otherwise H-terminated 3C-SiC(001)-(2×1) surface, reaction CH3* → CH2* + H* (decomposition of an adsorbed fragment; the group's H moves to a surface Si atom that is bonded to its site) at the two atoms of one dimer (Si-CH3 and bare Si), 1.52 nm² cell | transition-state theory on RPBE//r²SCAN+rVV10 (remark: r2SCAN+rVV10 missed its lab check on barriers) | log10 k (k in s⁻¹) at 1100 °C 5.8 | log10 k (k in s⁻¹) at 1350 °C 7.0 | log10 k (k in s⁻¹) at 1600 °C 7.9
transition state in the aqueous oxidation of the Ge-H bond of GeH2(SiH3)-H (a cluster model of SiGe) by peracetic acid with HF, 3 further explicit waters, etchant at 1 mol/L, its parts already together, one-step oxidation; at this point: Ge-O forms, H-O forms, Ge-H breaks and O-O breaks | B3LYP-D4/C-PCM | Ge–H distance to the leaving group 1.634 Å | abs(ν<sub>imag</sub>) 779 cm-1 | forming Ge–O bond distance 2.987 Å | ∠(incoming group···central atom–leaving group) 8 degrees
Si on Al's site near the interface of amorphous Al2O3 on amorphous InGa3Zn2O8, 5.0 Å into the amorphous Al2O3 from interface 2, at a site bonded to 5 O, Fermi level at the VBM of amorphous InGa3Zn2O8, against Si and fcc Al | HISS (remark: one site in one model; a hybrid's energy for a metal is a doubtful reference; not checked against measurements) | defect formation energy in charge state +1 -1.72 eV
BiSbTe<sub>3</sub> (P2/m), strontium-on-bismuth substitution, an ordered alloy | HSE06 (remark: this method missed its lab check) | highest stable defect charge state 0.00 e | minimum stable charge q<sub>min</sub> -1 e
a-InGaZnO<sub>4</sub> (low density, 4.75 g/cc), In atom (neighbours O at 2.05, 2.13 and 2.16 Å; nearest metal Zn at 3.02 Å; 2.11 Å from the defect) with the most spin in its sphere at an O vacancy (charge +1; the missing O was bonded to 2 In and 1 Zn; nearest metals In at 2.1 Å, Zn at 2.4 Å, Zn at 2.8 Å, Zn at 3.7 Å and Ga at 4.0 Å) | LAK on r²SCAN geometries (remark: not checked against measurements; a learned potential made the glass; the isotropic part lacks core polarization; this form is never the stable one in HSE06) | a<sub>iso</sub>(¹¹⁵In) 6931 MHz | ¹¹⁵In A-tensor principal value (smallest by absolute value) 6831 MHz | intermediate-magnitude principal value of the ¹¹⁵In hyperfine tensor 6833 MHz | principal value of A(¹¹⁵In) with the largest magnitude 7130 MHz
m-HfO<sub>2</sub>(001) on a-SiO<sub>2</sub>, O vacancy (charge +2; 0.8 Å into the monoclinic HfO2 from the interface; nearest its centre are Hf at 2.1 Å, O at 2.3 Å and Hf at 2.4 Å) in a stack | PBEsol on HSE06 geometries (remark: atoms' shifts narrowly missed their lab check; one small model of the interface) | defect-induced chemical shift of the oxygen 1s binding energy (initial state, one atom, lower-valued of 2 environments at 2.9 Å from the defect centre) 0.62 eV | initial-state O 1s core-electron binding energy shift (ΔCEBE) induced by the defect on one atom lying 2.9 Å from its centre, the higher in value of 2 classes at that radius 0.71 eV | initial-state ΔBE(O 1s) due to the defect (single atom, 3rd highest ΔBE of 3 site types 3.1 Å from defect center) 0.66 eV | defect-induced initial-state O 1s binding-energy shift for one atom 3.1 Å from the defect center (2nd highest value among 3 site types at that distance) 0.77 eV | defect-induced initial-state O 1s binding-energy shift for one atom 3.1 Å from the defect center (highest value among 3 site types at that distance) 0.88 eV | defect-induced initial-state Hf 4f CLS of a single atom at 3.5 Å from the centre of the defect 0.44 eV
fluorinated ZnO(10-10) surface of wurtzite, 11.9 F per nm², O atom (bonded to C, and to Zn of the surface; accepting an H bond from O) of intact adsorbed acetylacetone (enol), coverage 0.75 per nm² | HSE06 ΔSCF on r²SCAN+rVV10 geometries (remark: not checked against measurements; the surface is metastable, as it has a lower form; at best metastable, as a reacted form is lower; a bond of the surface opens) | ΔBE(O 1s) relative to gas-phase acacH (O bonded to C) 1.73 eV
carbon (Fd-3m), germanium substitutional neighboring a boron substitutional, in its lowest form at each charge | DD-r²SCAN | ε(0/+1) − E<sub>v</sub> 0.52 eV | pressure coefficient of the (+1/0) transition level relative to the valence band maximum 2 meV/GPa | pressure coefficient of E<sub>C</sub> − ε(+1/0) 4 meV/GPa
exchange reaction PtHF<sub>5</sub>(g) + BH<sub>3</sub>(g) → PtH<sub>2</sub>F<sub>4</sub>(g) + BH<sub>2</sub>F(g) | CCSD(T)//ωB97X-D3(BJ) (remark: not checked against measurements; a large T1 diagnostic; a species has a lower, rearranged form; strong spin-orbit coupling is left out) | enthalpy of reaction at 298 K -656.6 kJ/mol
SiO<sub>2</sub>/Si(001) interface at a compressive biaxial strain of 1.5%, Si vacancy (charge +1; spin moment 1 μB; 2.1 Å into the Si from the interface; nearest its centre are Si at 1.3 Å, Si at 2.0 Å and O at 2.2 Å) in a stack | PBEsol on HSE06 geometries (remark: atoms' shifts narrowly missed their lab check; one small model of the interface) | defect-induced initial-state Si 2p CLS of a single atom at 3.5 Å from the centre of the defect 0.45 eV | defect-induced initial-state Si 2p CLS of a single atom at 3.6 Å from the centre of the defect 0.46 eV | defect-induced initial-state Si 2p CLS of a single atom at 3.7 Å from the centre of the defect 0.29 eV | defect-induced initial-state Si 2p CLS of a single atom at 3.8 Å from the centre of the defect 0.21 eV | defect-induced initial-state Si 2p CLS of a single atom at 3.9 Å from the centre of the defect 0.32 eV | defect-induced initial-state O 1s CLS of a single atom at 4.0 Å from the centre of the defect 0.21 eV
thermal ALD of CoSi2 on Co/Si-terminated CoSi2(110) from Co(EtCp)2, then Si2H6, doses: 10 Pa for 2 s then 100 Pa for 10 s, with 5 s purges | a mean-field microkinetic model on rev-vdW-DF2 (worse than guessing on published processes) (remark: this model missed its lab check; growth from the precursor alone may be false; the model has no sink for the precursor's carbon, so any that stays limits growth; no growth of CoSi2, with solid SiC favoured; that may be false, as this functional puts deposition too far uphill; not yet steady) | net GPC (Co, 100 °C) 0.00 atoms/nm² | net GPC (Si, 100 °C) 0.0094 atoms/nm²
polar orthorhombic (Pca21) HfO2 with Tm on 6.25% of the cation sites and compensating vacancies on 1.56% of the O sites, stress-free, one quasi-random Hf30Tm2O63 cell, single domain, axis 1 the long one and 3 along the polarization as counted from fluorite | r²SCAN+rVV10 (remark: not checked against measurements) | elastic tensor component C<sub>11</sub> 392 GPa | elastic tensor component C<sub>22</sub> 400 GPa | elastic tensor component C<sub>33</sub> 395 GPa | elastic tensor component C<sub>23</sub> 131 GPa | elastic tensor component C<sub>13</sub> 120 GPa | elastic tensor component C<sub>12</sub> 155 GPa
a-InGaZnO (In:Ga:Zn = 2:1:3), In atom (with a share of the trapped electrons; neighbours O at 2.25, 2.27, 2.31, 2.36 and 2.41 Å; nearest metal Zn at 3.03 Å; 1.91 Å from the defect) at an O vacancy (charge 0; the missing O was bonded to 3 In; nearest metals In at 1.9 Å, In at 2.0 Å, In at 2.6 Å, Ga at 2.7 Å and Ga at 3.2 Å) | r²SCAN (remark: a learned potential made the glass) | Δn<sub>s</sub> in the atomic sphere relative to the same atom without the defect 0.12
a-InGaZnO (In:Ga:Zn = 1:1:4), O atom (bonded to 1 In, 1 Ga and 2 Zn; 3.77 Å from the defect) at interstitial H (charge -1; as a hydroxyl; nearest metals Zn at 2.5 Å, In at 2.6 Å, Zn at 2.9 Å, In at 2.9 Å and Zn at 3.4 Å) | HSE06 on r²SCAN geometries (remark: such values missed their lab check; a learned potential made the glass; metals trap two of the electrons, and in HSE06 such forms are almost never as stable as charge +1; includes a lasting rearrangement of the glass) | ¹⁷O quadrupole coupling C_Q (eQV_zz/h) -2.17 MHz
Co substituting for Si at the coincidence interface of C54 TiSi2(001) with Ti-terminated TiN(111), one solute atom per 1.38 nm², matched at 7:19 surface cells, rotated by 4.2°, TiN strained by -3.1% and -3.6%, with a the shortest axis and c the longest | GGA-PBEsol (remark: not checked against measurements; an idealized interface, with no sites tried inside the TiN; may depend strongly on the coverage; the host has moments that may be an artifact; the interface was relaxed in a higher electronic state; the solute relaxes over 1 Å off that site) | minimum segregation energy over all sites, relative to a substitutional site in bulk TiSi<sub>2</sub> (negative if bound) -1.73 eV
metallic silver (Fm-3m), in shear on (001) along [110], other stresses relaxed | RPBE (remark: past the first instability in r2SCAN) | shear stress based on instantaneous area at a shear strain γ of 14% 3.46 GPa | shear stress based on instantaneous area at a shear strain γ of 17.5% 3.72 GPa | shear stress based on instantaneous area at a shear strain γ of 21% 3.76 GPa | shear stress based on instantaneous area at a shear strain γ of 24.5% 3.69 GPa | shear stress based on instantaneous area at a shear strain γ of 28% 3.50 GPa